We ran HSE06+D3 on tetragonal SrSb₄O₆Br₂ [I4/mmm, no. 139] and found that its calculated bandgap energy is 1.11 eV.
When RaMoF6 [R-3m] (+2% biaxial strain in the (11-20) plane, other dimensions held) is calculated with mBEEF, the calculated bandgap energy is 0.67 eV.
When monoclinic intermetallic Co₆NiPd [Pm, no. 6] is calculated with DFT-PBEsol, the calculated bandgap energy is 0.00 eV.
We ran hybrid DFT (HSE06) on monoclinic ordered Si₀.₇₅Ge₀.₂₅C [Cm, no. 8] (Cm-ordered, unlike-pair fraction 38%) and found that its calculated bandgap energy is 3.05 eV.
We ran evGW0@PBEsol on tetragonal Ba₂TiGeO₆ [P4/mmm, no. 123] and found that its calculated bandgap energy is 4.19 eV.
We ran r²SCAN-L on Rb3NiO2 [P42/mnm] and found that its calculated bandgap energy is 0.39 eV.
We ran hybrid DFT (HSE06) on GaB4As3PSb [P1] (at 3 GPa) and found that its calculated bandgap energy is 1.51 eV.
When monoclinic Pb₄H₈N₂S₂ [C2/c, no. 15] is calculated with evGW0@PBEsol, the calculated bandgap energy is 2.65 eV.
We ran PBEsol+SOC on tetragonal intermetallic Co₄AgAl₅ [P4/mmm, no. 123] and found that its calculated bandgap energy is 0.00 eV.
We ran r²SCAN+D3(BJ) on triclinic C₁₈H₁₂N₄ [P1̄, no. 2] (at a pressure of 2 GPa) and found that its calculated bandgap energy is 1.43 eV.
We ran optB88-vdW on LiCuAg3Zn4 [Imm2] (+1% biaxial strain in the (010) plane) and found that its calculated bandgap energy is 0.00 eV.
We ran hybrid DFT (HSE06) on Rb4KH5 [R-3m] and found that its calculated bandgap energy is 4.00 eV.
We ran hybrid DFT (HSE06) on cubic ScIrCoGe (scandium iridium cobalt germanide) [F4̄3m, no. 216] (at a pressure of 20 GPa) and found that its calculated bandgap energy is 0.00 eV.
When M'-type LuTaO₄ is calculated with HSEsol, the calculated bandgap energy is 5.59 eV.
When tetragonal ordered Zn₀.₅Cd₀.₅Te [P4̄m2, no. 115] (uniaxially strained by +3% along [110]) is calculated with RS-DDH, the calculated bandgap energy is 1.48 eV.
We ran DD-r²SCANH on trigonal In₃AlP₃As [P3m1, no. 156] (ε_biax = -1.5% in the (0001) plane) and found that its calculated bandgap energy is 1.49 eV.
When trigonal Al₂B₆N₅P₃ [P3m1, no. 156] (uniaxially strained by -2% along [11̄00]) is calculated with hybrid DFT (HSE06), the calculated bandgap energy is 0.61 eV.
When MgZr4N5 [Immm] is calculated with hybrid DFT (HSE06), the calculated bandgap energy is 0.00 eV.
When orthorhombic MgCdZnHgTe₄ [Pmm2, no. 25] (under uniaxial strain of +2% in the [010] direction, other dimensions fixed) is calculated with DFT-PBEsol, the calculated bandgap energy is 0.60 eV.
When trigonal PbSi₅Ge₆ [P3m1, no. 156] (at a pressure of 0.5 GPa) is calculated with HISS+SOC, the calculated bandgap energy is 0.00 eV.
We ran WC on orthorhombic Sc₂VAsO₈ [Amm2, no. 38] (ε_biax = +2.25% in the (001) plane) and found that its calculated bandgap energy is 3.19 eV.
When monoclinic C₂H₈ZnN₂O₄Te₂ [P2₁/c, no. 14] (at a pressure of 8 GPa) is calculated with hybrid DFT (HSE06), the calculated bandgap energy is 2.94 eV.
We ran GW (G0W0@r²SCAN) on monoclinic MgMn₃SeSTe₂ [Cm, no. 8] (lattice parameters set to MgCd₃SeSTe₂ values) and found that its calculated bandgap energy is 1.84 eV.
When wolframite-type InVO₄ [P2/c, no. 13] is calculated with mBJ, the calculated bandgap energy is 2.45 eV.